First-principles data

- silver thioaluminate (P3m1, #156), point defect C_S (4-fold site), 1 out of 18: optPBE-vdW net spin magnetisation per cell 1.999 μ_B, maximum local spin moment 0.407 μ_B
- Cd5Zn5S8Te2 (P1, #1), point defect Tl_Cd (site 5 of 5), 1 out of 10: r²SCAN+D3(BJ) (remark: doubtful) net spin magnetisation per cell 0.333 μ_B, maximum local spin moment 0.068 μ_B
- Ga5Al3N4P4 (R3m, #160), point defect C_N (site 2 of 4), 1 out of 12: SCAN+rVV10 (remark: doubtful) net spin magnetisation per cell 0.269 μ_B, maximum local spin moment 0.036 μ_B
- zinc tantalate (P4_2/mnm, #136), point defect Ru_Ta, 1 out of 8: rVV10 net spin magnetisation per cell 3.009 μ_B, maximum local spin moment 1.908 μ_B
- GaAl3PAs3 (Pmm2, #25), point defect V_As⁰ (next to 4 Al), periodic cell with 32 atoms: DFT (PBEsol) (remark: doubtful: the moment doesn't fit the electron count, so bands are partly filled on this k-mesh) net spin magnetisation per cell 0.704 μ_B, maximum local spin moment 0.076 μ_B
- chalcopyrite copper aluminium disulphide, point defect Ge_S, 1 out of 16: mBEEF (remark: doubtful) net spin magnetisation per cell 0.222 μ_B, maximum local spin moment 0.052 μ_B
- In6Se5S (P3m1, #156), point defect Cd_In (site 2 of 6), 1 out of 18: r²SCAN+D3(BJ)-ATM (remark: doubtful) net spin magnetisation per cell 0.250 μ_B, maximum local spin moment 0.026 μ_B
- 3R-silver indium oxide, point defect Cd_In, 1 out of 7: AM05 (remark: doubtful: the moment doesn't fit the electron count, so bands are partly filled on this k-mesh) net spin magnetisation per cell 0.819 μ_B, maximum local spin moment 0.065 μ_B
- La6MoO12 (R-3, #148), point defect P_O (next to 4 La), 1 out of 24: r²SCAN+D3(BJ)-ATM net spin magnetisation per cell 1 μ_B, maximum local spin moment 0.577 μ_B
- RuOsTe4 (P2/m, #10), point defect Te_Os⁰, periodic cell with 24 atoms: BEEF-vdW (remark: doubtful: the moment doesn't fit the electron count, so bands are partly filled on this k-mesh) net spin magnetisation per cell 0.700 μ_B, maximum local spin moment 0.088 μ_B
- half-Heusler TiPtGe (F-43m), Gd substituting for Ti, 1 in 8: r2SCAN meta-GGA (remark: doubtful) net spin magnetisation per cell 7.88 μ_B, maximum local spin moment 7.087 μ_B
- BeZn4S5 (I-4m2), In substituting for Zn (site 2 of 2), 1 in 20: DFT-LDA (remark: doubtful: the moment doesn't fit the electron count, so bands are partly filled on this k-mesh) net spin magnetisation per cell 0.787 μ_B, maximum local spin moment 0.150 μ_B
- CaCrP2O7 (P-1, #2), point defect Ca_Cr⁰, periodic cell with 44 atoms: rMS-RPBEl (remark: not the ground state) net spin magnetisation per cell 12 μ_B, maximum local spin moment 3.727 μ_B
- MgP2H10O10 (P-1, #2), point defect Te_P, 1 out of 4: mBEEF net spin magnetisation per cell 1 μ_B, maximum local spin moment 0.203 μ_B
- SrCuNiF6 (C2, #5), point defect Cu_i⁰, periodic cell with 27 atoms: DFT (PBEsol) net spin magnetisation per cell 8 μ_B, maximum local spin moment 1.672 μ_B
- stannite-type AZTS, point defect Pd_Ag, 1 out of 8: DFT (PBEsol) (remark: doubtful) net spin magnetisation per cell 0.258 μ_B, maximum local spin moment 0.093 μ_B